Computed values

According to optB88-vdW//r2SCAN+rVV10, aniline adsorbed on dried amorphous SiO2 with 1.4 × 10¹⁴ free OH/cm² and strained, exposed surface Si (1.45 nm² surface unit cell) (remark: not checked against measurements; one patch of a glass that a learned potential made; the slab has a lower form) has an energy change on adsorption of the intact molecule (negative if bound) of -1.87 eV.